{"compound": "clean Cu(111) vs. methylated amorphous SiO2 as a proxy for SiOCH, with Si-CH3 and OH densities of 2.8 and 1.4 nm⁻²", "system": "initial uptake of tricarbonyl(2,3-dimethylbutadiene)ruthenium after the inhibitor butanethiol (100 Pa; a layer with a one-molecule gap in each cell wherever it stays), 10 Pa precursor partial pressure", "method": "transition-state theory on optB88-vdW//r2SCAN+rVV10 (no better than guessing on published processes)", "remark": "r2SCAN+rVV10 missed its lab check on sticking probabilities; first steps on ideal surfaces, not a film's selectivity; one patch of a glass that a learned potential made; the slab may have a lower form; this approach missed its lab check on selectivity; uptake on Cu(111) is rough; uptake on SiOCH may be too low", "log10 of the uptake selectivity for Cu(111) over SiOCH (ratio of rates) at 150 °C": -22.1}